Computed values

compound & case & functional & remark & binding energy E$_b$ of the magnesium 2p3/2 level with respect to the vacuum level of the surface without adsorbates (calibrated to one measured line) [eV] \\
\hline
pristine MgO(100) & surface Mg atom (bonded to 5 O, and to B of the adsorbate; level with the adsorbate-free surface's top heavy atom; one of 2 alike) beside reacted B2H6 (rearranged), coverage 0.71 per nm² & r2SCAN ΔSCF on r2SCAN+rVV10 geometries & its lab check passed, but had no case like this; its calibration, in a metal, may not carry over; other products may be lower & 53.91 \\